* stannic sulfide, sheet, uniaxially strained by +1% along a shortest lattice vector: DFT-PBEsol minimum optical phonon frequency ω_min at the Γ point (imaginary modes negative) 193.4 cm⁻¹
* hexagonal indium mononitride, (0001) plane strained biaxially by +1.5%: MACE-MPA-0 (machine-learned potential) minimum optical phonon frequency ω_min at the Γ point (imaginary modes negative) 92.92 cm⁻¹
* ordered SrIn0.8Al0.2 (space group P4/mmm): DFT-PBEsol minimum optical phonon frequency ω_min at the Γ point (imaginary modes negative) 40.55 cm⁻¹
* Au4Cd (space group R-3m): PET-MAD-S 1.6 (machine-learned potential) minimum optical phonon frequency ω_min at the Γ point (imaginary modes negative) 30.69 cm⁻¹
* ordered InSb0.5As0.5 (space group P-4m2), +3% strain applied along the [001] axis: DFT-PBE minimum optical phonon frequency ω_min at the Γ point (imaginary modes negative) 35.61 cm⁻¹
* MgTi (space group R-3m), on the lattice of MgHf: DFT (LDA) minimum optical phonon frequency ω_min at the Γ point (imaginary modes negative) 105.2 cm⁻¹
* ordered W0.5Mo0.5S2 (space group P-6m2), (0001) plane strained biaxially by +1%: GFN1-xTB (tight binding) (remark: doubtful: it relaxed to a cell whose proportions differ from the given one's by over 8%) minimum optical phonon frequency ω_min at the Γ point (imaginary modes negative) 22.79 cm⁻¹
* tetragonal lead titanium oxide, -1.6% strain applied along the [001] axis: DFT-PBE minimum optical phonon frequency ω_min at the Γ point (imaginary modes negative) 95.69 cm⁻¹, ⟨ε∞⟩ 6.233, long-wavelength index of refraction (isotropic average) 2.497, birefringence (ne − no) -0.076 [measured: unstrained PbTiO3 (P4mm): electronic permittivity = 6.25; unstrained PbTiO3 (tetragonal, P4mm): refractive index = 2.75 (at 589 nm)]
* AgYSe2 (space group P3m1): DFT-PBE minimum optical phonon frequency ω_min at the Γ point (imaginary modes negative) 50.64 cm⁻¹
* WC-type niobium(III) nitride, (10-10) plane strained biaxially by -3.6%: PET-OMat-S (machine-learned potential) minimum optical phonon frequency ω_min at the Γ point (imaginary modes negative) 559.2 cm⁻¹
* BaBeS2 (space group P3m1): PET-OMat-S+D3(BJ) (machine-learned potential) minimum optical phonon frequency ω_min at the Γ point (imaginary modes negative) 48.44 cm⁻¹
* Ru3Rh (space group Pm-3m), +3% equibiaxial strain in (110), other strain components zero: PET-MAD-S 1.6 (machine-learned potential) minimum optical phonon frequency ω_min at the Γ point (imaginary modes negative) 42.07 cm⁻¹
* WNi2 (space group I4/mmm): PET-OMat-S (machine-learned potential) minimum optical phonon frequency ω_min at the Γ point (imaginary modes negative) 167.0 cm⁻¹
* KScNb2O6 (space group P4/mmm): DFT-PBE minimum optical phonon frequency ω_min at the Γ point (imaginary modes negative) -161.9 cm⁻¹
* GePN3 (space group Amm2): PET-OMat-S (machine-learned potential) minimum optical phonon frequency ω_min at the Γ point (imaginary modes negative) -32.03 cm⁻¹
* CuAu-ordered In0.5Ga0.5Sb, +2% equibiaxial strain in (001), other strain components zero: PET-OMAD-S+D3(BJ) (machine-learned potential) minimum optical phonon frequency ω_min at the Γ point (imaginary modes negative) 44.18 cm⁻¹
* corundum-type indium sesquioxide (space group R-3c): PBEsol+D3(BJ) minimum optical phonon frequency ω_min at the Γ point (imaginary modes negative) 121.2 cm⁻¹
* AlNbO4 (space group P-4m2), at 20 GPa: DFT-PBE minimum optical phonon frequency ω_min at the Γ point (imaginary modes negative) -92.71 cm⁻¹
* PbGeSi4N8 (space group R3m): GFN1-xTB (tight binding) minimum optical phonon frequency ω_min at the Γ point (imaginary modes negative) 128.9 cm⁻¹
* Al5GaP6 (space group P31m), +1.6% biaxial strain in the (0001) plane: DFT-PBE minimum optical phonon frequency ω_min at the Γ point (imaginary modes negative) 98.77 cm⁻¹
* BaGaGeH (space group P3m1), (11-20) plane strained biaxially by +1.5%: DFT-PBE minimum optical phonon frequency ω_min at the Γ point (imaginary modes negative) 89.86 cm⁻¹
* NaMo3O9 (space group P6/mmm): DFT-PBEsol minimum optical phonon frequency ω_min at the Γ point (imaginary modes negative) -76.18 cm⁻¹
* Li2BiSbO6 (space group P4/m): MACE-MPA-0 (machine-learned potential) minimum optical phonon frequency ω_min at the Γ point (imaginary modes negative) -197.7 cm⁻¹
* MgHfSi2O7 (space group C2): DFT-PBE minimum optical phonon frequency ω_min at the Γ point (imaginary modes negative) 86.27 cm⁻¹